Sc4Rh2PdSn in R-3m
functional: r2SCAN
bandgap calculated with spin–orbit coupling (SOC): 0.00 eV

cubic AlPdFeHf in F-43m, cubic
functional: r2SCAN
bandgap calculated with spin–orbit coupling (SOC): 0.00 eV

La4Sn5Ge2 in P2/m
functional: r2SCAN
bandgap calculated with spin–orbit coupling (SOC): 0.00 eV

Ti5Ta2Al2 in C2/m
functional: r2SCAN
bandgap calculated with spin–orbit coupling (SOC): 0.00 eV

rhombohedral Al8TaHf3 in R3m, rhombohedral
functional: r2SCAN
bandgap calculated with spin–orbit coupling (SOC): 0.00 eV

tetragonal Ga3Au4MnCa2 in P-4m2, tetragonal
functional: r2SCAN
bandgap calculated with spin–orbit coupling (SOC): 0.00 eV

tetragonal Pt6MnNb in P4/mmm, tetragonal
functional: r2SCAN
bandgap calculated with spin–orbit coupling (SOC): 0.00 eV

orthorhombic Au2LaSb in Pmmn, orthorhombic
functional: r2SCAN
bandgap calculated with spin–orbit coupling (SOC): 0.00 eV

orthorhombic ordered Sn0.5Ge0.5S in Pmm2, orthorhombic
functional: HSE06
bandgap calculated with spin–orbit coupling (SOC): 0.00 eV

tetragonal GaPd6Sb in P4/mmm, tetragonal
functional: HSE06
bandgap calculated with spin–orbit coupling (SOC): 0.00 eV

monoclinic AuLa6S5 in C2/m, monoclinic
functional: r2SCAN+rVV10
bandgap calculated with spin–orbit coupling (SOC): 0.00 eV

orthorhombic Pu2HgF7 in Cmmm, orthorhombic
functional: r2SCAN
bandgap calculated with spin–orbit coupling (SOC): 0.06 eV

monoclinic W2V3Nb2 in C2/m, monoclinic
functional: r2SCAN
bandgap calculated with spin–orbit coupling (SOC): 0.00 eV

monoclinic Sc2HI3 in C2/m, monoclinic
functional: r2SCAN+rVV10
bandgap calculated with spin–orbit coupling (SOC): 0.00 eV

orthorhombic Bi2Ti5As2 in Cmce, orthorhombic
functional: r2SCAN
bandgap calculated with spin–orbit coupling (SOC): 0.00 eV

tetragonal RuSrSb2 in P4/nmm, tetragonal
functional: r2SCAN+rVV10
bandgap calculated with spin–orbit coupling (SOC): 0.00 eV

trigonal La3P2Te in P-3m1, trigonal
functional: r2SCAN+rVV10
bandgap calculated with spin–orbit coupling (SOC): 0.00 eV

monoclinic Sc5LaSb6 in C2/m, monoclinic
functional: HSE06
bandgap calculated with spin–orbit coupling (SOC): 0.00 eV

tetragonal Cu2TlCs2Br7 in I4/mmm, tetragonal
functional: HSE06
bandgap calculated with spin–orbit coupling (SOC): 0.00 eV

orthorhombic Au2Sb in Cmcm, orthorhombic
functional: r2SCAN
bandgap calculated with spin–orbit coupling (SOC): 0.00 eV

Sc3IrIn3Sn2 in P-62m
functional: r2SCAN
bandgap calculated with spin–orbit coupling (SOC): 0.00 eV

monoclinic TiMnTe4 in P2/m, monoclinic
functional: r2SCAN+rVV10
bandgap calculated with spin–orbit coupling (SOC): 0.00 eV

KHg2F7 in Cmmm
functional: r2SCAN
bandgap calculated with spin–orbit coupling (SOC): 0.00 eV

hexagonal In2BaSb2 in P6_3/mmc, hexagonal
functional: r2SCAN+rVV10
bandgap calculated with spin–orbit coupling (SOC): 0.11 eV